Simulation summary

At the DFT-HSE06 level, AlAs3In3Sb (space group R3m, #160) shows a calculated band gap Eg of 0.6 eV.